compound, space group, functional, remark, mean electron effective mass [electron masses]
rubidium potassium beryllium phosphide (Rb2K2BeP2), R-3m, LDA, -, 0.28
scandium gallium nitride (Sc5GaN6), Pmmm, PBEsol, doubtful: the gap is so narrow that the bands may be inverted, 0.20